DFT results

crystal & space group & case & theory & remark & defect formation enthalpy ΔH$_f$ [eV] \\
\hline
tetragonal Ta$_3$Pd$_7$Au$_2$ & I4/mmm & neutral point defect Au$_{Pd}$ (next to 2 Au, 6 Pd and 4 Ta), 24-atom simulation cell, with respect to the elemental phases & BEEF-vdW & doubtful: it includes the strain energy of another functional's geometry & 0.95 \\
cubic Y$_4$Ir$_7$Ge$_6$ & Im$\bar{3}$m & neutral point defect Ir$_{i}$, 34-atom simulation cell, with respect to the elemental phases & MS-PBEl & doubtful: it includes the strain energy of another functional's geometry & 3.92 \\
monoclinic Sn$_2$Ge$_5$Si & Cm & neutral point defect Si$_{Sn}$ (next to 1 Ge, 2 Si and 1 Sn), 32-atom simulation cell, with respect to the elemental phases & PET-OMat-S (machine-learned potential) & - & -0.06 \\
monoclinic PdSnSe$_4$ & C2/m & neutral point defect V$_{Se}$ (next to 1 Pd and 2 Sn), 36-atom simulation cell, with respect to the elemental phases & r2SCAN+D3(BJ) & - & 1.54 \\
hexagonal Mg$_{14}$MnGa & P$\bar{6}$m2 & neutral point defect N$_{i}$, 48-atom simulation cell, with respect to the elemental phases & MACE-MPA-0 (machine-learned potential) & - & -1.42 \\
monoclinic SnSi$_{10}$C & Pm & neutral point defect V$_{C}$, 48-atom simulation cell, with respect to the elemental phases & HSE & doubtful: it includes the strain energy of another functional's geometry & -1.22 \\
cubic Cu$_6$BiO$_8$ & Fm$\bar{3}$m & neutral point defect V$_{Cu}$, 30-atom simulation cell, with respect to the elemental phases & SevenNet-0 (machine-learned potential) & - & 1.33 \\
monoclinic Pb$_3$SSe$_2$ & C2/c & neutral point defect Se$_{Pb}$ (site 2 of 2), 36-atom simulation cell, with respect to the elemental phases & r2SCAN+rVV10 & - & 2.50 \\
Ga2AlAs3 & P21 & neutral Ga-on-Al antisite, 72-atom cell, from the pure elements & HSE & doubtful: it includes the strain energy of another functional's geometry & 0.32 \\
MgLa2Y & P4mm & neutral La-on-Mg antisite, 32-atom cell, from the pure elements & r2SCAN-L & doubtful: it includes the strain energy of another functional's geometry & 0.73 \\
ZrTi3Pt4Si4 & Pm & neutral Pt vacancy (site 3 of 4), 24-atom cell, from the pure elements & rMS-RPBEl & doubtful: it includes the strain energy of another functional's geometry & 3.22 \\
trigonal HfSnPtS$_6$ & P3m1 & neutral point defect V$_{S}$ (site 1 of 6), 36-atom simulation cell, with respect to the elemental phases & r2SCAN+D3(BJ) & - & 2.50 \\
trigonal YPtPdIn & P$\bar{3}$m1 & neutral point defect V$_{Pt}$, 32-atom simulation cell, with respect to the elemental phases & HSE & doubtful: it includes the strain energy of another functional's geometry & 2.05 \\
tetragonal AgCu$_2$ & I4/mmm & neutral point defect Ag$_{Cu}$, supercell size: 27 atoms, chemical potential limit: Cu-rich & SevenNet-l3i5 (machine-learned potential) & - & -0.10 \\
hexagonal Mg$_2$Sc$_3$Ni$_3$ & P6$_3$/mcm & neutral point defect V$_{Mg}$, 32-atom simulation cell, with respect to the elemental phases & r2SCAN+rVV10 & - & 1.60 \\
orthorhombic Y$_4$S$_3$O$_4$ & Amm2 & neutral point defect V$_{Y}$ (site 1 of 3), 33-atom simulation cell, with respect to the elemental phases & BEEF-vdW & doubtful: it includes the strain energy of another functional's geometry & 11.53 \\